First-principles data

Compound	Space group	System	Method	Result
NbCo2 intermetallic	P63/mmc, #194	-	DFT (r2SCAN)	near-Fermi-level density of states (DOS, window half-width ≈ 0.4 eV) 1.316 states/eV per atom; spin polarization around the Fermi energy -11.22 %; largest local spin magnetic moment μ_spin 1.488 μ_B
TiNbGaC	P-6m2	Ta substituting for Nb, 1 in 8	DFT-PBEsol	near-Fermi-level density of states (DOS, window half-width ≈ 0.4 eV) 0.327 states/eV per atom